Calculated properties

Hf2Ti2VN5 [I4/mmm] was studied in GGA-PBEsol, where its volume equals 10.1 Å³/atom.